Crystal  Space group  System  Theory  Remark  Result
h-BN  -  nearest-neighbor Mg(B)–V(N) pair, at the measured lattice, charge -1, spin 1/2, about Cs symmetry, nucleus: B with 2 N at 1.46 to 1.55 Å, with the most spin, mean of 2 alike  r²SCAN on HSE06 geometries  -  nuclear quadrupole coupling constant of ¹¹B 1.93 MHz; site spin magnetisation (Voronoi-cell integration) 0.290 electrons
protonolysis reaction Al(CH3O)2(CH3)(g) + CH3OH(g) → Al(CH3O)3(g) + CH4(g)  -  -  transition-state theory with Eckart tunneling on r²SCAN-D4//ωB97X-D3(BJ)  the same calculation in ωB97M-V missed its lab check on rates; overstated, as the saddle lies below the reactants  log₁₀[k_∞(100 °C)/(cm³ molec⁻¹ s⁻¹)] -10.8; log₁₀[k_∞(200 °C)/(cm³ molec⁻¹ s⁻¹)] -11.6; log₁₀[k_∞(300 °C)/(cm³ molec⁻¹ s⁻¹)] -12.0; log₁₀[k_∞(400 °C)/(cm³ molec⁻¹ s⁻¹)] -12.3
As vacancy near the interface of pseudomorphic In0.5Al0.5As on In0.5Ga0.5As(001)  -  depth in In0.5Al0.5As = 5.1 Å relative to interface 1, first-shell neighbours 2×Al, 2×In  DFT-HSE06  one site in one model; this method missed its lab check  effective electron correlation energy, U_eff, of the defect in charge state 0 -0.18 eV
NH2O⁻-induced Si–Si cleavage of SiH(SiH3)F-SiH3 in water (cluster model for Si)  -  3 added explicit waters, c(etchant) = 1 mol/L, along the associative path  LC-ωPBE-D3(BJ)/SMD//B3LYP-D4  this method missed its lab check; in ωB97M-V/SMD it lies below a neighboring minimum, so is no barrier from that side  ΔG(TS4) vs. separated reactants (H transfer, 25 °C) 26.1 kJ/mol
hydroxylated α-cristobalite SiO2(101) (single silanols, 4.9 OH/nm²)  -  Sb atom (in C8H23OSb2Si2; bonded to 2 Si and Sb) of the adsorbed product of the step O-Sb(OEt)2* + Sb(SiMe3)3 → O-Sb(OEt)(Sb(SiMe3)2)* + SiMe3(OEt) (earlier: Sb(OEt)3 binds at O-H and loses OEt as EtOH), 0.61 nm⁻² coverage  HSE06 ΔSCF on r²SCAN+rVV10 geometries  its lab check passed, but had no case like this; its calibration, in a metal, may not carry over; the product may have lower forms; less sure, as electrons probably drifted into a level that the hole pulls down  Sb 3d5/2 core-level binding energy (CLBE, from the surface's pre-adsorption vacuum level, aligned to one measured peak) 533.47 eV
surface reaction SiCl2* → SiCl* + Cl* over Si-terminated Mo3Si(110) with a preadsorbed Cl density of 4.4 per nm²  -  in-plane cell area 1.35 nm²  harmonic transition-state theory on r²SCAN+rVV10//rev-vdW-DF2  the same calculation in rev-vdW-DF2 missed its lab check on clean surfaces' barriers  log10 k_f(200 °C) in s⁻¹ 7.3; log10 k_f(300 °C) in s⁻¹ 8.3; log10 k_f(400 °C) in s⁻¹ 9.0; common logarithm of the rate constant of the back reaction in s⁻¹ per site, at 300 °C and unit coverages 6.8
otherwise hydrogen-terminated Si(001) 2x1 surface  -  reaction I* + H* → HI(g) (recombinative desorption) at the two atoms of one dimer (Si-I and Ge-H), A = 2.36 nm² per surface cell  ωB97M-V//r²SCAN+rVV10  not checked against measurements  E_rxn to fully separated products 2.91 eV; reaction energy with products still adsorbed 2.38 eV; energy needed to release the adsorbed product into the gas phase 0.53 eV
fluorinated C-type (bixbyite) Y2O3(111) with 3.1 μ-F per nm²  -  etch step *YF + *O + HF(g) + HF(g) → *YF-F + *O-H + HF(g) (HF splitting its H-F bond over YF and O, with a second HF as the proton's relay), at a site with one Y that starts bonded to O at 2.21, O at 2.27, O at 2.30, O at 2.32, O at 2.34 and F at 2.40 Å, 1.94 nm² cell  r²SCAN+rVV10  -  outward dipole difference per cell, μ_final − μ_initial, between the surfaces after and before the step, with any gaseous product desorbed -0.26 e Å
pristine (110) surface of rutile TiO2  -  ordered monolayer of the carboxylic acid C12H22O2 (R-COOH → RCOO* + H*, R = undec-10-enyl, H* on a surface anion), molecular coverage 3.49 nm⁻², 2 per periodic cell  rev-vdW-DF2  this kind of calculation missed its lab check; sensitive to the slab's thickness; such changes were mostly too negative; protons moved, so the layer isn't quite the equation's product  work function shift ΔΦ on coating (vacuum-level step, excluding band bending) -1.42 eV
a shorted capacitor of polar (Pca21) HfO2 (001) between Ti-ended TiN(111) electrodes  -  8 cation planes thick, rock-salt TiN strained to fit the film, abrupt single-domain model, polarization counted from cubic fluorite, with 1/2 F added for each outermost cation at its top interface, polarized toward the top interface  r²SCAN+rVV10  not checked against measurements; includes any change in the interface's reconstruction  energy change from the stoichiometric interface (relative to F2 at 0 K, uncorrected) -5.15 eV per F added
clean (100) surface of silicon with p(2×2) ordering of buckled dimers  -  C atom (in C4H12NSi; bonded to 2 H, N and C; one of 2 alike) of reacted SiH2(NEt2)2 (split into C4H12NSi (on Si) and C4H10N (on Si)), 0.42 nm⁻² coverage  PBEsol ΔSCF on r²SCAN+rVV10 geometries  its lab check passed, but had no case like this; other products may be lower  C 1s core-level binding energy (CLBE, from the surface's pre-adsorption vacuum level, aligned to one measured peak) 291.08 eV
alpha-Al2O3  R-3c  C on Al's site next to Zn on Al's site, in its lowest form at each charge  DFT-HSE06  not checked against measurements  lowest principal value of the force dipole tensor at defect charge q = 0 (positive when it dilates the crystal) 6.2 eV; P_2 (q = 0), elastic dipole tensor eigenvalue with P_1 ≤ P_2 ≤ P_3 (positive for expansion) 8.5 eV; P_1 in the 0 charge state (elastic dipole principal values ordered P_1 ≥ P_2 ≥ P_3, positive for dilatation of the crystal) 16.0 eV
amorphous In-Ga-Zn-O (In:Ga:Zn = 3:1:2)  -  In atom (with a share of the trapped electrons; neighbours O at 2.16, 2.21, 2.25 and 2.43 Å; nearest metal Ga at 2.73 Å; 2.66 Å from the defect) at interstitial H (charge -1; as a hydroxyl; nearest metals Ga at 2.6 Å, In at 2.7 Å, In at 2.7 Å, Zn at 2.8 Å and Zn at 2.8 Å)  r²SCAN ΔSCF  not checked against measurements; a learned potential made the glass; metals trap two of the electrons, and in HSE06 such forms are almost never as stable as charge +1; includes a lasting rearrangement of the glass; without the cell's charged background, about 0.2 eV higher per unit of positive charge  In 3d chemical shift in binding energy, referenced to the average of all In sites in the defect-free film -0.04 eV
amorphous In-Ga-Zn-O (In:Ga:Zn = 1:3:2)  -  O atom (bonded to 3 In and 1 Zn; 3.64 Å from the defect) at interstitial H (charge -1; as a hydroxyl; nearest metals Ga at 2.5 Å, Zn at 2.5 Å, Zn at 2.6 Å, Ga at 2.7 Å and In at 2.9 Å)  DFT-r2SCAN  such values missed their lab check; a learned potential made the glass; metals trap two of the electrons, and in HSE06 such forms are almost never as stable as charge +1; includes a lasting rearrangement of the glass  ¹⁷O quadrupole coupling constant (C_Q) -1.67 MHz; asymmetry parameter of the nuclear quadrupole interaction 0.24
polar orthorhombic (Pca21) ZrO2 with N on 1.56% of the anion sites and H on 1.56% of the anion sites  -  stress-free, Zr32O62NH cell, single domain, axis 1 the long one and 3 along the polarization as counted from fluorite  DFT-HSE06  not checked against measurements  elastic modulus C11 359 GPa; elastic modulus C22 402 GPa; elastic modulus C33 400 GPa; elastic modulus C23 132 GPa; elastic modulus C13 104 GPa; elastic modulus C12 137 GPa
Ge-doped InN (P63mc, 2.78% of In sites substituted, 8.9×10²⁰ cm⁻³)  -  regularly spaced neutral dopants, constrained to the pristine r2SCAN cell, no SO coupling  DFT-r2SCAN  the same calculation in HSE06 missed its lab check  Burstein–Moss shift of the undoped host at the same electron concentration in the rigid-band approximation 1.741 eV; m*_e,opt of the undoped host in the RBA at matched carrier density 0.426 m₀; unscreened plasma energy of the undoped host in the rigid-band approximation at the same electron concentration 1.70 eV